Simulation summary

Within r²SCAN+rVV10, a 3-atom Sb cluster on TiN(111) capped by 1 ML NH occupying the N sites of the following layer (non-reacted adsorption configuration) (remark: this method missed its lab check; a lower flat form between the capping groups may have been missed; an idealized termination) is found to have a ΔE(upright or heaped − flat-lying) of 0.17 eV.

An O atom (bonded to 2 Hf at 1.95 to 2.06 Å with an angle of 107°; 2.0 Å from the defect's centre; 3.1 Å into the amorphous HfO2 from the SiO2/HfO2 interface nearest the channel's upper face) at an O vacancy (charge +2; 4.5 Å into the amorphous HfO2 from the SiO2/HfO2 interface nearest the channel's upper face) in a stack of HfO2/SiO2 on Si(001) was studied in PBEsol ΔSCF on HSE06 geometries (remark: atoms' shifts narrowly missed their lab check; one small model of the interface; includes a wider rearrangement of the stack; a final state kept from drawing electrons into an empty level; includes this model's interface dipole), where its O 1s core-electron binding energy (CEBE) minus its mean inside the amorphous SiO₂ on the channel's top face without the defect equals -2.13 eV, its initial-state component of the O 1s BE shift with respect to the mean line in the undefected amorphous SiO₂ on the channel's upper face equals -0.68 eV and its final-state (screening) part of the O 1s shift relative to the mean line inside the amorphous SiO₂ on the channel's upper face without the defect equals -1.45 eV.

Within HSE06-D3(BJ)//r²SCAN+rVV10, the reaction Al-N-H* + TaCl5 → Al-N-TaCl4* + HCl (next cycle's ligand exchange; following N-H* + AlMe3 → N-AlMe2* + CH4 and then N-AlMe2* + NH3 → N-AlMe(NH2)* + CH4 and then N-AlMe(NH2)* + NH3 → N-Al(NH2)2* + CH4; the grafted Al is bonded to one N and two NH2 of the surface) on β-phase Si₃N₄(0001) at coverages of 6.0 NH₂ nm⁻² and 6.0 NH nm⁻² (simulation cell of area 1.50 nm²) (remark: r2SCAN+rVV10 missed its lab check on barriers; a higher saddle may lie on the way) is found to have a transition-state energy relative to the separated reactants of -1.79 eV and a reverse barrier, transition-state energy minus that of an intermediate of 0.25 eV.

A Zn atom (bonded to 4 O; 3.58 Å from the defect) at interstitial H (charge -1; as H on metal; nearest metals Ga at 1.6 Å, Zn at 1.8 Å, Ga at 2.8 Å, Ga at 2.9 Å and In at 3.1 Å) in amorphous In-Ga-Zn-O (In:Ga:Zn = 1:4:1) was studied in HSE06 on r²SCAN geometries (remark: such values missed their lab check; a learned potential made the glass; usually not the lowest form at this charge; includes a lasting rearrangement of the glass), where its ⁶⁷Zn NQCC (C_Q) equals -23.7 MHz.

Within r²SCAN+rVV10, the band of the O-H stretch of weakly hydrogen-bonded OH bonded to Si (the lower in wavenumber of 2 such; one mode per cell) at the reacting site before the step O-HfCl3* + glycol → O-HfCl2(OCH2CH2OH)* + HCl (earlier: HfCl4 binds at O-H and loses Cl as HCl) on (101) surface of α-cristobalite SiO₂ with 4.9 Q³ silanols/nm² (simulation cell of 1.6 nm²) (remark: not checked against measurements) is found to have an infrared intensity per cell for polarization perpendicular to the surface of 14 km/mol.

polar orthorhombic (Pca21) Hf₀.₅Zr₀.₅O₂ with N on 3.12% of the anion sites and compensating vacancies on 1.56% of the O sites (polar-phase (111) in-plane lattice, ε∥ = +2%, this phase in its lowest-energy epitaxial orientation, single quasirandom Hf₁₆Zr₁₆O₆₁N₂ supercell) was studied in HSE06 on r²SCAN+rVV10 geometries (remark: not checked against measurements), where its computed band gap Eg (counting any defect levels) equals 4.64 eV.

An In atom (bonded to 5 O at 2.02 to 2.32 Å) in amorphous In-Ga-Zn-O (In:Ga:Zn = 10:1:1) (defect-free, melt-quenched sample 7) was studied in r²SCAN with semicore states (remark: such values missed their lab check, which had only other elements; a learned potential made the glass), where its ¹¹⁵In nuclear quadrupole coupling constant (C_Q) equals 247 MHz.

Within HSE06//r²SCAN+rVV10, the removal of one surface atom as SiF(g) on H-passivated 4H-SiC(0001̄), one H per surface C, after H→F exchange of 12.2 atoms per nm² (cell area 0.98 nm²) (remark: not checked against measurements; a rebuilt layer, which a real surface needn't reach; an upper bound; on the hexagonally stacked one of this polytype's two terraces) is found to have a ΔE_rem (minimum over sites found, any ligands supplied by the surface) of 7.51 eV.

Within DD-PBE0 on r²SCAN+rVV10 geometries, Bi/Sc co-doped CaTiO₃ perovskite (4 Bi replacing Ca and 4 Sc replacing Ti per 8 f.u.) (single SQS cell, no applied stress, Cc space group) (remark: not checked against measurements) is found to have a computed band gap Eg of 3.98 eV.

Within hybrid DFT (HSE06), substitutional Ti on the Al site in wurtzite AlN (charge -1, spin 1, about C3v symmetry, nucleus: N with 3 Al at 1.84 Å and 1 Ti at 2.22 Å, 2.22 Å from the atom with the most spin) is found to have an isotropic hyperfine parameter A_iso of ¹⁴N of -2.57 MHz, an axial part b of the ¹⁴N hyperfine interaction (A∥ = a_iso + 2b) of -0.33 MHz, a ¹⁴N NQCC of -0.17 MHz, an asymmetry parameter of the electric-field-gradient (EFG) tensor of 0.00, a spin density integrated over the atom's Voronoi cell of 0.046 electrons and a s contribution to the site's PAW-sphere spin magnetisation of -0.002 electrons.

Within G0W0@ωB97X-D3(BJ)//ωB97X-D3(BJ), gaseous B(SMe)3 (name: tris(methanethiolato)borane) is found to have a binding energy of occupied level 1 counted down from the HOMO, degenerate levels counted once of 9.0 eV, a binding energy of occupied level 2 counted down from the HOMO, degenerate levels counted once of 10.7 eV, a binding energy of occupied level 3 counted down from the HOMO, degenerate levels counted once of 10.8 eV, a binding energy of occupied level 4 counted down from the HOMO, degenerate levels counted once of 11.7 eV, a binding energy of occupied level 5 counted down from the HOMO, degenerate levels counted once of 13.3 eV and a binding energy of occupied level 6 counted down from the HOMO, degenerate levels counted once of 14.1 eV.

(Zn, Zr)-codoped w-AlN with Zn on 8.33% and Zr on 8.33% of cation sites ((0001) film, εxx = εyy = 0%, single SQS cell (Al₄₀Zn₄Zr₄N₄₈), lowest unconstrained switching pathway found, 48 f.u. switched) was studied in r²SCAN+rVV10 (remark: not checked against measurements), where its polarization switching barrier equals 87.2 meV per formula unit.

Within DFT (r2SCAN), a Ga atom (bonded to 4 O; 2.74 Å from the defect) at interstitial H (charge -1; as H on metal; nearest metals Ga at 1.5 Å, Zn at 2.2 Å, Ga at 2.7 Å, Ga at 3.0 Å and Ga at 3.3 Å) in a-GaZnO (Ga:Zn = 5:1) (remark: such values missed their lab check; a learned potential made the glass; usually not the lowest form at this charge; includes a lasting rearrangement of the glass) is found to have a ⁷¹Ga quadrupole coupling constant (C_Q) of 6.1 MHz and an EFG tensor asymmetry of 0.59.

A Zn atom (bonded to 5 O; 2.56 Å from the defect) at interstitial H (charge +1; as a hydroxyl; nearest metals Zn at 2.2 Å, Zn at 2.4 Å, Zn at 2.5 Å, Zn at 2.6 Å and Zn at 3.0 Å) in amorphous In-Zn oxide (In:Zn = 1:5) was studied in DFT (r2SCAN) (remark: such values missed their lab check; a learned potential made the glass; includes a lasting rearrangement of the glass), where its ⁶⁷Zn NQCC (C_Q) equals 9.1 MHz and its EFG tensor asymmetry equals 0.78.

C on In's site at the In core of the 90° Shockley partial in cubic InP (F4̄3m) (Burgers vector 1/6⟨112⟩, line along ⟨110⟩, glide plane (111), core structure: glide set, with the double-period reconstruction, one defect per 16.7 Å of line) was studied in DFT (r2SCAN) (remark: not checked against measurements), where its (+1/0) transition level above the bulk valence band maximum for the defect in bulk material equals 0.73 eV.

Within rev-vdW-DF2, solid Cr(C10H9)2 (C10H9 has SMILES Cc1cc2cccc[c-]2c1) (molecular crystal, SG P21/c, 2 f.u./primitive cell) is found to have an average Cr–C bond length of 2.280 Å, a shortest intermolecular C···H distance of 2.60 Å, a shortest intermolecular H···H distance of 2.28 Å and a shortest intermolecular C···C distance of 3.44 Å.